Computed values

[CCSD(T)//ωB97X-D3(BJ)] ion-pair production in the gas phase (e + RhOBr2 → RhBr2⁺ + O⁻ + e) (remark: not checked against measurements; some of this molecule's thresholds have a large triples correction; a ground state's spin is unsure): thermochemical threshold energy at 0 K = 11.90 eV
[optB88-vdW//rev-vdW-DF2] the reaction Al(CH3CH(CH2)CH3)2(hfac)* → Al(CH3CH(CH2)CH3)2* + hfac* on Al-terminated θ-CuAl2(001), hfac: hexafluoroacetylacetonate (remark: this method puts whole depositions too far uphill; the surface itself rearranges): reaction energy (each species adsorbed separately) = 0.13 eV
[r2SCAN-D4//ωB97X-D3(BJ)] Cl⁻ production by DEA to gas-phase WO2Cl2 with WO2Cl as the neutral fragment (remark: not checked against measurements): thermochemical threshold energy at 0 K = 1.16 eV
[scalar-relativistic r2SCAN] isolated neutral N–Sn diatomic system, lowest-energy state found, zero impact parameter, as a function of c.m. collision energy (remark: not checked against measurements): distance of closest approach (at 1000 eV) = 0.4486 Å, distance of closest approach (at 3000 eV) = 0.2871 Å
[r2SCAN] polar Pca2₁ phase of ZrO2 with 6.25 cat.% Y and 6.25 cat.% Nb, (001) film, -2% biaxial strain, Zr28Y2Nb2O64 SQS cell, homogeneous polarization switching via Pbcm with O crossing the cation planes (remark: the same calculation in r2SCAN+rVV10 missed its lab check; real films switch at far lower fields): intrinsic coercive field from the path's steepest slope (forward) = 14.4 MV/cm, intrinsic coercive field from the path's steepest slope (backward) = 14.1 MV/cm
[ωB97M-V//ωB97X-D3(BJ)] the gas-phase dissociative ionization e⁻ + GaMe2(OAc) → GaMe(OAc)⁺ + CH3 + 2 e⁻ (remark: not checked against measurements): thermochemical threshold energy at 0 K = 9.66 eV
[transition-state theory on r2SCAN+rVV10] a-HfSiO4, reaction Si-O + H2O → Si-OH + H-O of one molecule with one Si-O bond, for one 1.68 Å Si–O bond selected for low product energy, attacked Si coordinated by 4 O, leaving O by 2 Si, Si–O–Si angle 130° (remark: not checked against measurements; a learned potential made the glass; other bonds change too; includes the molecule's move from another atom, where it may react more easily; no tunnelling or back reaction): log10 of the prefactor in s⁻¹ (including the zero-point term, 25 °C) = 14.4, log10 of the prefactor in s⁻¹ (including the zero-point term, 400 °C) = 13.3, log10 of the prefactor in s⁻¹ (including the zero-point term, 900 °C) = 13.0
[HSE06 on r2SCAN+rVV10 geometries] free-standing ZrO2 slab (parent phase: tetragonal P42/nmc, orientation: (001), cation layers: 8), indexed with a = 3.6 Å, b = 3.6 Å, c = 5.2 Å, slab cell relaxed in plane, per-area values normalized to the as-cut area, no adsorbates (remark: not checked against measurements; the film left that phase as it relaxed, and what it became depends on the search; the k-mesh can miss a band edge): ionisation energy (mean of both faces) = 9.02 eV, electron affinity (mean of both faces) = 3.51 eV, computed band gap (counting any surface states) = 5.51 eV
[r2SCAN+rVV10] bare Co(0001) surface, etch step NF3(g) → 2 F (each on 3 Co) + NF (on 3 Co) (NF3 breaking its N-F bond), surface area of 0.84 nm² per cell (remark: not checked against measurements): activation barrier (from the adsorbed state) = 0.03 eV, transition-state energy (relative to the separated reactants) = -0.37 eV, reverse barrier = 6.26 eV, overall barrier (largest rise from any state to a later one) = 0.03 eV
[rev-vdW-DF2] W substituting for one Al atom in the top layer of Al/Ru-terminated RuAl(110): height of W above the clean surface's top atoms = -0.07 Å, displacement of W from the lattice site = 0.07 Å, distance from W to the nearest Ru = 2.52 Å, distance from W to the nearest Al = 2.97 Å, Bader charge of W = 0.60 e, largest displacement of a host atom = 0.10 Å
[B2GP-PLYP-D3(BJ)//ωB97X-D3(BJ)] gas-phase dissociative ionization e⁻ + RuCp(SiH3)(CO) → RuCp(SiH3)⁺ (rearranged) + CO + 2 e⁻ (remark: not checked against measurements): thermochemical threshold energy at 0 K = 9.58 eV
[PBEsol] NiSi2 [Fm-3m], Au_Ni defect (remark: not checked against measurements): change in formation energy at a hydrostatic volume change of -1.5% = 222 meV, change in formation energy at a hydrostatic volume change of +1.5% = -213 meV, change in formation energy at -2% biaxial strain in the (001) plane = 154 meV, change in formation energy at +2% biaxial strain in the (001) plane = -191 meV, change in formation energy at -1% strain under uniaxial stress along [100] = 22 meV, change in formation energy at +1% strain under uniaxial stress along [100] = -26 meV
[r2SCAN] ZnO (P63mc) with F on 2.78% of the O sites (1.2×10²¹ cm⁻³), periodic array of neutral dopants, at the undoped r2SCAN lattice, no spin-orbit coupling (remark: not checked against measurements): Fermi level above the conduction band edge = 1.205 eV
[HSE06 (relaxed in HSE06)] amorphous InGaZnO4 with an O vacancy, mean over samples, Fermi level at the conduction band minimum, against ½O2 (remark: a learned potential made the glass; not checked against measurements): lowest formation energy plus long-range migration barrier (charge +2) = 3.59 eV
[ωB97M-V//r2SCAN+rVV10] OH-terminated amorphous HfO2 (6.7 OH nm⁻²), reaction O-H* + Hf(NMe2)4 → O-Hf(NMe2)3* + HNMe2 (Hf(NMe2)4 = tetrakis(dimethylamido)hafnium) at a full inhibitor layer of trimethoxy(propyl)silane (bound by Si(nPr)(OMe)3 + H* → SiC5H13O2* + CH4O; 2.5 per nm²), A = 1.19 nm² per cell (remark: not checked against measurements; an unconfirmed saddle; one patch of a glass that a learned potential made): transition-state energy (relative to the separated reactants) = 1.56 eV, activation barrier (from the adsorbed state) = 2.34 eV, shift of the transition-state energy by the inhibitor (inhibited less uninhibited surface, each at its best site) = 3.68 eV
[PBE0-D3(BJ)//ωB97X-D3(BJ)] H⁻ production by DEA to gas-phase MoHF3 with MoF3 as the neutral fragment (remark: not checked against measurements): thermochemical threshold energy at 0 K = 1.78 eV
[PBEsol + defect scattering theory] AlAu [P21/m], N_i defect, lattice parameter β = 92 deg (remark: not checked against measurements): residual resistivity in the dilute limit (averaged over directions) = 21.1 μΩ cm per at.%
[HSE06] interstitial H near the interface of amorphous SiO2 on amorphous InGaZnO4, 0.6 Å into the amorphous SiO2 from interface 2, bonded to 1 O at charge +1, bonded to 1 In + 1 Zn at charge -1 (remark: one site in one model; one charge is only metastable; includes a wider rearrangement of the stack; its depth differs with its charge; this method missed its lab check): transition level above valence band of amorphous InGaZnO4 (+1/-1) = 3.58 eV, transition level below conduction band of amorphous InGaZnO4 (+1/-1) = -0.95 eV, transition level above valence band of amorphous SiO2 (+1/-1) = 4.70 eV, transition level below conduction band of amorphous SiO2 (+1/-1) = 2.77 eV
[r2SCAN] Si replacing Al in amorphous Al2O3 between molybdenum (110) electrodes, interface #1, 3.1 Å from the electrode's outermost atomic layer, in amorphous Al2O3, CN = 4 (O), 8.9×10¹³/cm² (remark: one site in one model; only its sign was checked against measurements): shift of the electron barrier (positive if the effective work function rises) = -0.31 eV
[optB88-vdW//r2SCAN+rVV10] bare Cu(111) surface, reaction MoO2Cl2 → MoO2Cl* + Cl* at a full inhibitor layer of ethanol (bound by EtOH → C2H5O* + ½ H2; 4.7 per nm²), A = 1.48 nm² per cell (remark: not checked against measurements): transition-state energy (relative to the separated reactants) = -1.62 eV, activation barrier (from the adsorbed state) = -0.04 eV, shift of the transition-state energy by the inhibitor (inhibited less uninhibited surface, each at its best site) = -0.81 eV, reaction energy (from the separated reactants to the adsorbed products) = -1.76 eV
[r2SCAN] an O vacancy near the interface of amorphous HfO2 on amorphous InGaZnO4, 0.0 Å into the amorphous HfO2 from interface 1, total charge +1, reaction: H in the O vacancy → the vacancy + H on a nearby anion (remark: one path at one site in one model; an end point may not be fully relaxed; may include a change elsewhere in the stack; more than one step, with one saddle converged; not checked against measurements): reverse barrier = 1.24 eV
[ωB97M-V//r2SCAN+rVV10] hydrogen-terminated 4H-SiC (000-1) with bilayer-height steps, reaction H(g) + H* → H2(g) (abstraction by a radical) at a surface Si atom at a step's edge, A = 2.62 nm² per surface cell (remark: not checked against measurements): reaction energy (from the separated reactants to the separated products) = -0.54 eV
[transition-state theory on ωB97M(2)//PBE0-D3(BJ)] gas-phase reaction AlEt3 + NH3 → AlEt2(NH2) + C2H6 (remark: not checked against measurements; the barrier from the reactants' complex may be much higher): log10 of the rate per molecule in s⁻¹ under 100 Pa of the co-reactant (200 °C) = 0.2, log10 of the rate per molecule in s⁻¹ under 100 Pa of the co-reactant (300 °C) = 0.7, log10 of the rate per molecule in s⁻¹ under 100 Pa of the co-reactant (400 °C) = 1.0
[TASK] L12 Cu3Au [Pm-3m] (remark: not checked against measurements): Fermi surface area summed over both spins = 34.6 Å⁻², mean Fermi velocity = 11.7 ×10⁵ m/s, density of states at the Fermi level = 0.253 states/(eV atom)